Calculated properties

Q: What does ωB97M-V//ωB97X-D3(BJ) give for the reactant complex of the gas-phase reaction RuCp2 + C6H5OH → Ru(OC6H5)Cp + CpH (singlet; second reactant: a molecular model of a phenolic hydroxyl; surface modeled: an oxidised carbon mask, or a resist) (remark: not checked against measurements)?
A: The 298 K enthalpy referenced to the isolated reactants is -32.6 kJ/mol.

Q: What does PBE0-D3(BJ)//ωB97X-D3(BJ) give for the reactant complex of the gas-phase ligand exchange Ni(tmeda)Cl2 + SiH2Cl2 → NiH(tmeda)Cl + SiHCl3 (triplet; tmeda: tetramethylethylenediamine) (remark: not checked against measurements)?
A: The 298 K enthalpy referenced to the isolated reactants is -23.2 kJ/mol.

Task: estimate the PBE0-D3(BJ)//ωB97X-D3(BJ) result for the reactant complex of the gas-phase abstraction Al(N(CH3)2)3 + OH → Al(CH3NCH2)(N(CH3)2)2 + H2O (doublet) (remark: not checked against measurements).
Answer: 298 K enthalpy referenced to the isolated reactants -295.0 kJ/mol

Task: estimate the PBE0-D3(BJ)//ωB97X-D3(BJ) (ωB97X-V for some structures) result for the reactant complex (RC) for the abstraction RuF₅(g) + H(g) → RuF₄(g) + HF(g) (quintet) (remark: not checked against measurements).
Answer: 298 K enthalpy referenced to the isolated reactants -35.9 kJ/mol

Q: What does r2SCAN-D4//ωB97X-D3(BJ) give for the reactant complex of the gas-phase reaction Ru(C2H5)Cp(CO)2 + C6H5OH → Ru(OC6H5)(C2H5)(CO)2 + CpH (singlet; second reactant: a molecular model of a phenolic hydroxyl; surface modeled: an oxidised carbon mask, or a resist) (remark: not checked against measurements)?
A: The 298 K enthalpy referenced to the isolated reactants is -29.8 kJ/mol.

Task: estimate the PW6B95-D3(BJ)//ωB97X-D3(BJ) result for the product complex of the gas-phase silylation Ru(MeCp)2 + SiH4 → Ru(MeCp)(SiH3) + MeCpH (singlet; MeCpH: 1-methylcyclopentadiene) (remark: not checked against measurements).
Answer: 298 K enthalpy referenced to the isolated reactants 45.9 kJ/mol

Task: estimate the ωB97M-V//ωB97X-D3(BJ) result for an intermediate of the gas-phase addition WOCl4 + BH3 → WH(BH2O)Cl4 (singlet, with both the old and the new bonds) (remark: not checked against measurements).
Answer: 298 K enthalpy referenced to the isolated reactants -42.4 kJ/mol

Q: What does PBE0-D3(BJ)//ωB97X-D3(BJ) give for the reactant complex of the gas-phase protolysis Ga(C2H5)3 + CH3OH → Ga(C2H5)2(CH3O) + C2H6 (singlet) (remark: not checked against measurements)?
A: The 298 K enthalpy referenced to the isolated reactants is -48.0 kJ/mol.

Task: estimate the r2SCAN-D4//ωB97X-D3(BJ) result for the reactant complex of the gas-phase silylation RuCl2(CO)3 + SiH4 → Ru(SiH3)Cl(CO)3 + HCl (singlet) (remark: not checked against measurements).
Answer: 298 K enthalpy referenced to the isolated reactants -47.6 kJ/mol

Q: What does PBE0-D3(BJ)//ωB97X-D3(BJ) give for the product complex of the gas-phase abstraction AlH(CH3)2 + O → Al(CH3)2 + OH (triplet) (remark: not checked against measurements)?
A: The 298 K enthalpy referenced to the isolated reactants is -291.9 kJ/mol.

Task: estimate the ωB97M-V//ωB97X-D3(BJ) result for the gas-phase adduct of MoO₂Cl₂ with CH₃OH preceding protonolysis to MoO₂(CH₃O)Cl and HCl (singlet) (remark: not checked against measurements).
Answer: 298 K enthalpy referenced to the isolated reactants -47.8 kJ/mol

Q: What does PW6B95-D3(BJ)//ωB97X-D3(BJ) give for the reactant-complex minimum on the gas-phase potential energy surface for the oxidative addition Pt(CH₃)₂ + N₂H₄ → Pt(CH₃)₂(NH₂)₂ (singlet) (remark: not checked against measurements)?
A: The 298 K enthalpy referenced to the isolated reactants is -91.2 kJ/mol.

Q: What does r2SCAN-D4//ωB97X-D3(BJ) give for the product complex of the gas-phase ligand exchange WO2Cl2 + Al(CH3)3 → WO2(CH3)Cl + Al(CH3)2Cl (singlet) (remark: not checked against measurements)?
A: The 298 K enthalpy referenced to the isolated reactants is -159.5 kJ/mol.

Task: estimate the PW6B95-D3(BJ)//ωB97X-D3(BJ) result for the product complex for the gas-phase ligand-exchange reaction ZrF₄ + Al(CH₃)₃ → Zr(CH₃)F₃ + Al(CH₃)₂F (singlet) (remark: not checked against measurements).
Answer: 298 K enthalpy referenced to the isolated reactants -129.6 kJ/mol

Task: estimate the r2SCAN-D4//ωB97X-D3(BJ) result for the prereaction complex for the addition MoO₂I₂(g) + HCHO(g) → Mo(HCOO)(OH)I₂(g) (singlet) (remark: not checked against measurements).
Answer: 298 K enthalpy referenced to the isolated reactants -26.6 kJ/mol

Q: What does ωB97M-V//ωB97X-D3(BJ) give for the product complex for the gas-phase ligand-exchange reaction MoBr₄ + AlH(CH₃)₂ → MoHBr₃ + Al(CH₃)₂Br (triplet) (remark: not checked against measurements)?
A: The 298 K enthalpy referenced to the isolated reactants is -139.3 kJ/mol.